Computed values

[r2SCAN+rVV10] bare Co(0001) slab, surface Co atom (bonded to H and 9 Co; level with the adsorbate-free surface's top heavy atom; one of 2 alike) beside reacted Si2H6 (split into H4Si2 (on Co) and 2 × H (on Co)), coverage 1.19 × 10¹⁴ cm⁻² (remark: other products may be lower): d(Co–H) = 1.78 Å, shortest Co–Co bond = 2.39 Å, max. Co-Co bond distance = 2.49 Å
[r2SCAN+rVV10] CoSi2(111) without adsorbates, its outer trilayer consisting of one Co plane between two Si planes, surface Co atom (bonded to H and 7 Si; 0.6 Å below the adsorbate-free surface's top heavy atom) beside reacted SiH(NMe2)3 (split into C6H18N3Si (on Co and Si) and H (on Co)), coverage 0.91 × 10¹⁴ cm⁻² (remark: other products may be lower): d(Co–H) = 1.57 Å, smallest bond length d(Co–Si) = 2.26 Å, longest Co–Si bond length = 2.36 Å